DFT results

compound & functional & interfacial energy γ [J m-2] \\
\hline
ZrSi/BP(001) interface & DFT (r2SCAN) & 1.26 \\